DFT results

Formula  Space group  Case  Theory  Remark  Result
Si(001)(2×1)-H  -  band of the twist of BH2 bonded to Ge and Si (mixed with the Ge-B stretch of BH2 bonded to Ge and Si; the lower in wavenumber of 2 such; one mode per cell) at the reacting site after the step BH3(g) + H* → BH2* + H2(g) (at a surface Ge atom next to Si), 2.4 nm² cell  rev-vdW-DF2  the product may have lower forms  harmonic vibrational frequency 568 cm^-1
amorphous SiO2 with 2.1 OSiMe3 and 2.1 OH per nm²  -  band of the symmetric C-H stretch of CH3 bonded to Si (9 modes per cell), 1.5 nm² cell  r2SCAN+rVV10  such values missed their lab check in r2SCAN+rVV10; one small patch, and a learned potential made the glass  harmonic vibrational frequency (intensity-weighted average) 3014 cm^-1; ν_anh (Morse estimate) 2887 cm^-1; harmonic wavenumber after deuteration (H → D) 2165 cm^-1
otherwise H-covered Ge(110)  -  band of the Ge-H stretch of GeH bonded to three Ge (3 modes per cell) at the reacting site after the step Si2H6(g) → Si2H5* + H* (at two bonded surface atoms (bare Ge and bare Ge)), 1.4 nm² cell  rev-vdW-DF2  the product may have lower forms  harmonic vibrational frequency (intensity-weighted average) 1966 cm^-1
NH2/NH-terminated β-Si3N4(0001) (6.0 NH2 nm⁻², 6.0 NH nm⁻²)  -  band of the scissor of NH2 bonded to Si (one mode per cell) at the reacting site after the step N-MoCl4* + NH3 → N-MoCl3(NH2)* + HCl (earlier: MoCl5 binds at N-H and loses Cl as HCl; one surface proton had also moved), 1.5 nm² cell  DFT-PBEsol  such values missed their lab check in r2SCAN+rVV10; the product may have lower forms  harmonic vibrational frequency 1448 cm^-1
AlN(10-10), with one NH2 on each top Al and one H on each top N  -  band of the Hf-Cl stretch of Cl bonded to Hf (one mode per cell) at the reacting site after the step N-H* + HfCl4 → N-HfCl3* + HCl, 0.9 nm² cell  r2SCAN+rVV10  noisy force constants; the product may have lower forms; less sure, as it couples to atoms that were held  harmonic vibrational frequency 361 cm^-1; harmonic wavenumber after deuteration (H → D) 360 cm^-1
hydroxyl-terminated monoclinic HfO2(-111) with 2.3 terminal and 2.3 bridged OH per nm²  -  band of the O-H stretch of hydrogen-bonded OH bonded to two Hf (3 modes per cell), 1.3 nm² cell  DFT-PBEsol  such values missed their lab check in r2SCAN+rVV10  harmonic vibrational frequency (intensity-weighted average) 2682 cm^-1
4H-SiC  P63mc, #186  Ga_Si-C_i, 4H polytype, charge -1, Cs symmetry, local vibrational mode: the highest of 2, mainly a stretch of C-C  HSE06 at r2SCAN's lattice  -  harmonic frequency 1607 cm^-1
OH-terminated α-Al2O3(0001) with 15.3 bridging OH nm⁻²  -  band of the O-H stretch of hydrogen-bonded OH bonded to two Al (one mode per cell) at the reacting site before the step O-H* + SiMe3(NMe2) → O-SiMe3* + HNMe2, 1.4 nm² cell  r2SCAN+rVV10  such values missed their lab check in r2SCAN+rVV10  harmonic vibrational frequency 3584 cm^-1; harmonic wavenumber after deuteration (H → D) 2609 cm^-1